DFT results

Ga2AlAs2Sb (#156) was studied in DFT-PBEsol, where its bulk modulus equals 62 GPa.
Within SevenNet-0 (machine-learned potential), K4HBr3 (#123) is found to have a bulk modulus of 13 GPa.